Computed values

Formula  Case  Functional  Remark  Interatomic distance of the former Al–C bond in the product [angstrom]  Mayer's bond order for the ruptured aluminum-carbon bond in the reaction product  d(Al–N) of the new bond in the product [angstrom]  Mayer bond index for the Al-N bond formed in the product  d(Si–C) of the new bond in the product [angstrom]  Mayer bond index for the Si-C bond formed in the product
gas-phase reaction Al(CH3)3 + cyclo[NHSiH2NHSiH2] → Al(NHSiH2NHSiH2CH3)(CH3)2  second reactant: a molecular model of a silazane ring of two Si; surface modeled: silicon nitride  ωB97X-D3(BJ)  the new group bends back onto the metal, which a surface may not allow  3.86  0.00  1.86  0.85  1.86  1.14